Simulation summary

## monoclinic HfO2, complex of a barium-for-hafnium substitution and the oxygen vacancy (Ba_Hf–V_O), charge -1, spin 1/2, on the O site with 3 Hf at a mean 2.08 Å, about C1 symmetry, nucleus: Hf with 6 O at 1.99 to 2.24 Å, 3.59 Å from the atom with the most spin
HSE06 hybrid DFT results
remark: hardly checked against measurements for such a metal; the orbital term is left out, and may be large; the isotropic part lacks core polarization
principal ¹⁷⁷Hf hyperfine value (smallest in size): 115 MHz
principal ¹⁷⁷Hf hyperfine value (middle in size): 117 MHz
principal ¹⁷⁷Hf hyperfine value (largest in size): 152 MHz